First-principles data

According to PBE0, Pb2CdF6 (I4/mmm, #139) has a theoretical minimum vertical gap between the valence and conduction bands of 5.72 eV, a density of 7.40 g/cm³ and an energy relative to competing phases of 24 meV/atom.
At the DFT-r2SCAN level, Nb2WPd (Cmmm) shows a density of 11.99 g/cm³, an energy relative to competing phases of 26 meV/atom, a cohesive energy Ec of 6.41 eV per atom and a N(EF) of 0.54 per eV per atom.
Measurements on ZrPdSn (F-43m) find a density of 8.32 g/cm³ (AgAsMg type, powder, X-ray density). At the DFT-r2SCAN level, ZrPdSn (F-43m, #216) shows a density of 8.18 g/cm³, an energy relative to competing phases of -164 meV/atom and a cohesive energy Ec of 5.21 eV per atom.
At the DFT-r2SCAN level, VW4C5 (P-6m2, #187) shows a density of 13.76 g/cm³, an energy relative to competing phases of 93 meV/atom, a cohesive energy Ec of 7.63 eV per atom and a N(EF) of 0.30 per eV per atom.